Computed values

r2SCAN+rVV10 gives the reaction Ru(EtCp)2 → C14H17Ru* + H* (by C-H scission; Ru(EtCp)2 = bis(ethylcyclopentadienyl)ruthenium) at a full inhibitor layer of acetic acid (bound by AcOH → C2H3O2* + ½ H2; 6.8 per nm²) on bare Co(0001) (1.47 nm² cell) (remark: not checked against measurements; the inhibitors move aside, over an unknown barrier) a reaction energy to the adsorbed products, relative to the separated reactants of 1.15 eV. RPBE//r2SCAN+rVV10 predicts that the etch step (*O)3Si(OH) + HBr(g) → (*O)3SiBr + H2O(g) (HBr replacing OH) on amorphous SiO2 surface with an OH density of 4.1 nm⁻² (reactant-state bonds at one Si centre: r(Si–O) = 1.59/1.61/1.64/1.65 Å, cell area = 1.45 nm²) (remark: not checked against measurements; one patch of a glass that a learned potential made; one site of one small amorphous model; the surface is metastable, as it has a lower form) has a binding energy of the reactant on the surface before reaction (negative if bound) of -0.12 eV, a reaction energy at infinite separation of both reactants and products of 0.60 eV, a reaction energy from the separated reactants to the adsorbed products, before desorption of 0.53 eV and a ΔE_des of the gaseous product of 0.06 eV. HSE06 on r2SCAN geometries gives an O atom (bonded to 1 In, 1 Ga and 2 Zn at 1.88 to 2.29 Å) in low-density amorphous structure of InGaZnO4 at 4.75 grams per cubic centimetre (no defects, quench #1) (remark: such values missed their lab check; a learned potential made the glass) an electric quadrupole coupling constant C_Q of the O-17 nucleus of -3.48 MHz. rev-vdW-DF2 gives the reaction Rh(EtCp)* → Rh(cyclo[C(CHCH3)CHCHCHCH])* + H* on Rh(111) precovered with 3.0 I per nm² (1.01 nm² cell) (remark: this method missed its lab check on clean surfaces' barriers) an activation barrier relative to the adsorbed reactant of 0.86 eV, an Ea of the reverse step, with the products adsorbed apart as the reference of 1.04 eV and a change in transition-state energy from the clean surface, with both energies relative to the gas of 0.17 eV. r2SCAN + Landauer transport predicts that the bcc Mo(001)/Mo(001) interface with 28.5 × 10¹⁴ O atoms/cm² between the two sides (lower layer first, close-packed rows parallel) (remark: this method missed its lab check on sharp joins of pure metals; an idealized interface; a lower structure may exist) has a RA of 10.6 fΩ m², a R̄ of 92.9 % and a Landauer–Büttiker conductance per unit area of 0.08773 ×10¹⁵ S/m². transition-state theory on rev-vdW-DF2//r2SCAN+rVV10 gives RuO4 adsorbed on a full inhibitor layer of benzenethiol (bound by PhSH → C6H5* + S* + ½ H2; 1.9 per nm²), less one molecule per cell, on pristine Ru(0001) (A = 1.57 nm², P = 10 Pa) (remark: not checked against measurements; with estimated vibrations) a log10 of the equilibrium fractional coverage by the intact molecule at 250 °C, ignoring reactions of 0.0. PBEsol ΔSCF on r2SCAN+rVV10 geometries gives an N atom (in C6H18HfN3; bonded to 2 C and Hf; N-C 1.45 Å, N-Hf 2.07 Å) of the adsorbed product of the step N-H* + Hf(NMe2)4 → N-Hf(NMe2)3* + HNMe2 on amorphous Si3N4 with 4.3 NH2 and 4.3 NH per nm² (coverage 0.86 per nm²) (remark: not checked against measurements; one small patch, and a learned potential made the glass; the surface is metastable, as it has a lower form; the product may have lower forms) a N 1s binding energy minus that of N bonded to 2 C and one Hf in Hf(NMe2)4 gas of -1.07 eV. RPBE-D3//r2SCAN+rVV10 gives SiH2Cl2 adsorbed on the fluorinated wurtzite ZnO(10-10) surface with a surface F density of 11.9 nm⁻² (adsorbed as the whole molecule, 0.75 per square nanometre) (remark: not checked against measurements; the surface is metastable, as it has a lower form; at best metastable, as a reacted form is lower in r2SCAN+rVV10) an E_ads (negative for stable adsorption) of -0.33 eV. ωB97M-V/SMD//B3LYP-D4 predicts that the aqueous cleavage of the Si-O bond of Si(CH3)(OH)2-OSiH3 (a cluster model of a low-k organosilicate) by HF with H3O⁺ (3 further explicit waters, etchant at 1 mol/L, its parts already together, associative path) (remark: this method missed its lab check) has a gas-phase electronic term ΔE‡_gas of the Gibbs energy of activation at 25 °C of -72.9 kJ mol⁻¹, a continuum solvation contribution to ΔG‡ at 25 °C of 73.3 kJ mol⁻¹, a ΔZPE term of the free-energy barrier ΔG‡ at 25 °C of 7.4 kJ mol⁻¹, a thermal enthalpy contribution to the Gibbs free energy of activation at 25 °C of -0.7 kJ mol⁻¹ and a −TΔS contribution to ΔG‡ at 25 °C of 55.9 kJ mol⁻¹. harmonic transition-state theory on r2SCAN+rVV10//rev-vdW-DF2 gives the surface reaction Si2H6* + Cl* ⟶ SiH3SiH2* + HCl* on the Cu(111) slab (remark: the same calculation in rev-vdW-DF2 missed its lab check on barriers; an adsorbate has partly split) a log10 of the forward reaction rate per site in s⁻¹ at unit coverages and 200 °C of 0.9, a log10 of the forward reaction rate per site in s⁻¹ at unit coverages and 300 °C of 3.0 and a log10 of the forward reaction rate per site in s⁻¹ at unit coverages and 400 °C of 4.5. HSE06-D3(BJ)//r2SCAN+rVV10 predicts that H2O adsorbed on a full inhibitor layer of bis(dimethylamino)dimethylsilane (bound by SiMe2(NMe2)2 + H* → SiC4H12N* + C2H7N; 1.7 per nm²) on amorphous HfO2 surface with an OH density of 6.7 nm⁻² (1.19 nm² supercell) (remark: r2SCAN+rVV10 missed its lab check on layers' densities and losses; one patch of a glass that a learned potential made) has an adsorption energy for molecular (undissociated) adsorption, negative if favorable of -0.60 eV. ωB97M-V//ωB97X-D3(BJ) gives the gas-phase dissociation Sn(allyl)Cl3 → SnCl3 + allyl (remark: not checked against measurements) a D_0 of 2.23 eV. hybrid DFT (HSE06) gives a vacancy of Si in zinc-blende SiGe in F-43m (an ordered alloy, charge -2, spin 1, about C3v symmetry, nucleus: Si with 4 Ge at 2.40 to 2.44 Å, 4.45 Å from the atom with the most spin, mean of 3 alike) (remark: the ground state is unsure) a Voronoi atomic spin population ρ of 0.013 electrons, a l = 0 projected spin population in the atom's PAW sphere of 0.001 electrons and a p-orbital spin population in the atom's PAW sphere of 0.007 electrons. LAK on r2SCAN geometries gives a Ga atom (bonded to 6 O; to 5 O without the defect; 3.41 Å from the defect) at an O vacancy holding one H (charge +1; as H on metal; the missing O was bonded to 3 Ga; nearest metals Ga at 1.7 Å, Ga at 1.8 Å, Ga at 2.4 Å, Ga at 3.0 Å and Ga at 3.1 Å) in Ga2O3 with an amorphous structure (remark: such values missed their lab check; a learned potential made the glass; includes a lasting rearrangement of the glass) a ⁷¹Ga quadrupolar coupling constant C_Q of 14.9 MHz. optB88-vdW//r2SCAN+rVV10 gives the reaction MoCp2H2 → MoH(C5H5)2* + H* (MoCp2H2 = bis(cyclopentadienyl)dihydridomolybdenum) at a full inhibitor layer of bis(dimethylamino)dimethylsilane (bound by SiMe2(NMe2)2 → SiC4H12N* + C2H6N*; 1.3 per nm²) on pristine W(110) (1.48 nm² supercell) (remark: not checked against measurements; the inhibitors move aside, over an unknown barrier; the top may be a constrained point on the way into the layer) an energy of the transition state with respect to the separated reactants of 1.64 eV and an inhibitor-induced shift in transition-state energy (inhibited minus uninhibited surface, each at its best site) of 5.91 eV. r2SCAN-D4//PBE0-D3(BJ) predicts that the gas-phase reaction NiO → Ni + O (remark: not checked against measurements; a ground state's spin is unsure) has a molar enthalpy of reaction at 298 K of 414.7 kJ mol⁻¹.